Computed values

When the Ga 2p3/2 core level of corundum-type Ga₂O₃ is calculated with HSE06, the core-level binding energy referenced to the VBM is 1111.71 eV. We ran HSE06 on the O 1s core level of rhombohedral Ba₃W₂O₉ in R-3c and found that its core-level binding energy referenced to the VBM is 526.60 eV. When the O 1s core level of θ-Al₂O₃ is calculated with HSE06, the core-level binding energy referenced to the VBM is 527.62 eV. We ran HSE06 on the Hf 4f7/2 core level of tetragonal ordered Hf₀.₅Zr₀.₅O₂ in P-4m2 and found that its core-level binding energy referenced to the VBM is 13.51 eV. When the O 1s core level of alpha-AgGaO2 in R-3m (reference: IrO2, in space group 136) is calculated with r²SCAN, the core-level binding energy referenced to the VBM is 529.23 eV, the core-level ΔEb is -0.77 eV, the initial-state core-level shift is -1.99 eV and the final-state contribution to the CLS is 1.21 eV. When the Se 3d5/2 core level of tetragonal Li₈N₂Se in I4₁md is calculated with HSE06, the core-level binding energy referenced to the VBM is 52.77 eV. We ran HSE06 on the N 1s core level of orthorhombic SiNF in Pmn2₁ and found that its core-level binding energy referenced to the VBM is 395.17 eV. When the O 1s core level of orthorhombic YCuO₃ in Pbcm is calculated with HSE06, the core-level binding energy referenced to the VBM is 526.36 eV.